DFT results

Q: What does r2SCAN meta-GGA give for LuGaB4 (space group Cmmm)?
A: The density is 7.866 g/cm³, the mean distance to the nearest neighbour is 1.963 Å, the lattice constant a is 7.259 Å, the lattice constant b is 9.240 Å, the lattice constant c is 3.625 Å and the mean distance from Ga to its 11 nearest neighbours is 2.399 Å.